Simulation summary

formula & case & theory & remark & zinc-67 quadrupolar coupling C_Q [MHz] \\
\hline
amorphous InGaZnO4 quenched at 270 K/ps & Zn atom (bonded to 4 O; 3.36 Å from the defect) at interstitial H (charge -1; as a hydroxyl; nearest metals Zn at 2.5 Å, In at 2.7 Å, Ga at 2.9 Å, In at 3.0 Å and In at 3.0 Å) & LAK on r2SCAN geometries & such values missed their lab check; a learned potential made the glass; it may ionize in a larger cell; metals trap two of the electrons, and in HSE06 such forms are almost never as stable as charge +1 & 18.1 \\